Computed values

With HSE06, we obtain for vanadium(II) oxide in Pmmn a calculated least direct gap of 3.59 eV. Calculations on Sr₆Pb₂NF in P4/mmm with r2SCAN+rVV10 yield a density of 5.65 g/cm³, an energy above competing phases of 44 meV/atom and a cohesive energy of 3.66 eV/atom. With r²SCAN, we obtain for BiRhO₃ in R3c a net moment of 0.0 μB per atom. Calculations on Mg₂Ru₂O₇ in I4₁22 with r²SCAN yield a net moment of 0.0 μB per atom. Calculations on ZrMoO₄ in I4₁md with r²SCAN yield a volume of 12 Å³ per atom. With r²SCAN, we obtain for LaHf₄Mo₂ in P4/nmm an energy of formation of 0.0 eV per atom. Calculations on ZrTi₂C in P6₃/mmc with r²SCAN yield a volume of 16 Å³ per atom. Calculations on Er₂LuC₂ in Fddd with r²SCAN (remark: 4f moments left out; the magnetic order is undecided) yield a net moment of 0.2 μB per atom.